Computed values

bilayer of GaSe-type GaInS2 (S-Ga-In-S from the bottom) on GaSe-type GaInS2 (S-In-Ga-S from the bottom) in AbbA BaaB stacking, stacking sequence read from the bottom up, capital letters denote anions; LDA (remark: not checked against measurements); valence band maximum relative to the vacuum above: -6.438 eV; conduction band minimum relative to the vacuum above: -4.788 eV
an NbOI2-type monolayer of TaOBrI (Br above, I below), relaxed from a polar start; r²SCAN+rVV10 (remark: not checked against measurements; it has no polar well); valence band maximum relative to the vacuum above (at X): -5.766 eV; conduction band minimum relative to the vacuum above (at Y): -4.575 eV
AbC/BcA-stacked SnSSe over HfSe$_2$ (Se, Sn and S planes from the bottom up), stacking listed bottom to top, anions in uppercase, layers strained to a common in-plane lattice constant; rev-vdW-DF2 (remark: not checked against measurements); valence band maximum relative to the vacuum above: -6.119 eV; conduction band minimum relative to the vacuum above: -5.753 eV
a CuInP2S6-type monolayer of CuInP2Se6, at +2% biaxial strain, relaxed from a polar start, dipole pointing up; r2SCAN (remark: not checked against measurements); valence band maximum relative to the vacuum above: -5.742 eV; conduction band minimum relative to the vacuum above: -4.531 eV